Computed values

Cs2MgSiS4 (I-42m) by r2SCAN+D3(BJ)-ATM+SOC -> formation energy -1.39 eV/atom
InSr<sub>3</sub>PO<sub>3</sub> (No. 194) by mTASK (remark: doubtful) -> hole mass (harmonic mean over directions) 0.835 m_e
inverse spinel iron(II,III) oxide, [001] axis strained by +3%, remaining dimensions unchanged by DFT-r2SCAN -> density of states within about 0.4 eV of the Fermi level 0.503 states/eV per atom, spin polarisation near the Fermi level -99.96 %, largest spin moment on one atom 3.968 μB, energy relative to the unstrained cell 7.767 meV/atom, uniaxial stress, positive in tension 7.528 GPa; vs experiment: unstrained Fe3O4 (Fd-3m): ordered moment 3.82 μB (for Fe, A site, polarized neutron diffraction)
Ga<sub>2</sub>InZnBa (No. 44) by WC -> density of states within about 0.2 eV of the Fermi level 0.380 states/eV per atom
PtS<sub>2</sub>O<sub>8</sub> (No. 12) by MACE-MPA-0+D3(BJ) (machine-learned potential) -> formation energy -1.16 eV/atom
Zn<sub>5</sub>S<sub>3</sub>SeTe (No. 160) by DFT-r2SCAN -> volume 21.9 Å³/atom
Ca2In3GaTe8 (Pm) by DFT-r2SCAN -> calculated smallest direct gap 1.319 eV
ordered Sc<sub>0.5</sub>Al<sub>0.5</sub>N (No. 65) by HISS -> calculated band gap 4.41 eV